First-principles data

## cubic ZnCd3S4 (space group P-43m, cubic)
WC results
remark: doubtful: it includes the strain energy of another functional's geometry
formation energy referenced to the F-43m phases of ZnS and CdS: 9.732 meV per atom